Calculated properties

| Formula | Case | Theory | Remark | Stable charge with the Fermi level at the VBM of 4H-SiC [e] | Stable charge with the Fermi level at the CBM of 4H-SiC [e] |
|---|---|---|---|---|---|
| C dangling bond (backed by three Si) with added SH near the interface of SiO2 on the polar faces of 4H-SiC | 0.9 Å inside 4H-SiC from interface 2, SiO₂/4H-SiC on the (0001̄) C face | TASK | one site in one model; shallow levels aren't counted; a lower structure may be missing | 1 | 0.00 |